At the r²SCAN level, Ba2Pd (Pnma) shows an average Bader volume of Ba of 34.1 Å³ and an average Bader volume of Pd of 45.6 Å³.